First-principles data

[RPBE//r2SCAN+rVV10] tetragonal SrTiO3(001) (TiO2 termination), clean at the outset, after O→F exchange of 2.5 O per nm² with 2 F per O removed, 1.21 nm² cell: vacuum level shift relative to the unmodified surface, referenced to the electrostatic potential deep in the slab = 1.09 eV
[r2SCAN+rVV10] Ge(111) with a full top-site H termination (one H per top Ge atom) after adsorbing 4.8 H per nm², 1.25 nm² cell (remark: a rebuilt layer, which a real surface needn't reach; this method missed its lab check on level shifts): vacuum level shift relative to the unmodified surface, referenced to the electrostatic potential deep in the slab = 0.04 eV